* Zn2BaO3 (space group Immm), sodium interstitial defect: a hydrogen-like model (on r²SCAN's band mass) (remark: a hydrogen-like estimate) position of the defect's donor level below E_CBM 0.01 eV, ionisation energy of the defect's deepest level with respect to the closer band edge 0.01 eV
* zirconium tetrafluoride (space group P2_1/c), sodium interstitial defect: r²SCAN, against HSE06's band edges position of the defect's donor level below E_CBM 1.44 eV, ionisation energy of the defect's deepest level with respect to the closer band edge 1.44 eV
* HgCu2GeTeS3 (space group Cm), substitutional scandium impurity at the copper site: a hydrogen-like model (on r²SCAN's band mass) (remark: a hydrogen-like estimate) position of the defect's donor level below E_CBM 0.01 eV, ionisation energy of the defect's deepest level with respect to the closer band edge 0.03 eV
* 2H-tungsten disulfide, substitutional fluorine impurity at the sulfur site: r²SCAN+rVV10, against HSE06's band edges position of the defect's donor level below E_CBM 0.81 eV, acceptor level above the VBM 1.32 eV, ionisation energy of the defect's deepest level with respect to the closer band edge 0.76 eV
* γ-TeO2 (space group P212121), interstitial Li: r²SCAN, against HSE06's band edges position of the defect's donor level below E_CBM 0.93 eV, acceptor level above the VBM 3.44 eV, ionisation energy of the defect's deepest level with respect to the closer band edge 0.93 eV
* LaYO4 (space group Cm), substitutional arsenic impurity at the oxygen site: r²SCAN, against HSE06's band edges position of the defect's donor level below E_CBM 3.33 eV, acceptor level above the VBM 5.07 eV, ionisation energy of the defect's deepest level with respect to the closer band edge 2.19 eV
* AlZnAsSe (space group R3m), substitutional antimony impurity at the selenium site: r²SCAN, against HSE06's band edges position of the defect's donor level below E_CBM 2.17 eV, acceptor level above the VBM 0.42 eV, ionisation energy of the defect's deepest level with respect to the closer band edge 0.42 eV
* SnGeO4 (space group Cmmm), lithium interstitial defect: a hydrogen-like model (on r²SCAN's band mass) (remark: a hydrogen-like estimate) position of the defect's donor level below E_CBM 0.02 eV, ionisation energy of the defect's deepest level with respect to the closer band edge 0.02 eV